{"formula": "α-cristobalite SiO2(101) with 4.9 single silanols per nm²", "case": "reaction In-O-H* + TiCl4 → In-O-TiCl3* + HCl (next cycle's ligand exchange; following O-H* + InMe3 → O-InMe2* + CH4 and then O-InMe2* + H2O → O-InMe(OH)* + CH4 and then O-InMe(OH)* + H2O → O-In(OH)2* + CH4; the grafted In is bonded to one O and one OH of the surface), 1.63 nm² cell", "xc": "HSE06-D3(BJ)//r2SCAN+rVV10", "remark": "the starting surface has a lower form", "calculated E_gap (thin slab, incl. surface states, before reaction) [eV]": 6.17, "highest occupied level of the slab relative to the vacuum level before the reaction [eV]": -8.52, "vacuum-referenced LUMO level of the slab prior to the reaction [eV]": -2.35}